Q: What does r2SCAN+U give for orthorhombic ZnFeCr4O8 [#22]?
A: The rigidity modulus is 72 GPa and the E is 192 GPa.